Simulation summary

DFT-HSE06 gives a Pt_Al center in AlN (relaxed off-site Pt configuration, -3 charge state) an interatomic distance between Pt and the 3rd through 4th nearest of the nitrogen atoms neighboring it or its unrelaxed position of 2.47 Å and a Pt–N stretching force constant for the 3rd to 4th nearest N among the neighbors of Pt and of its initial site of 1.8 eV/Å².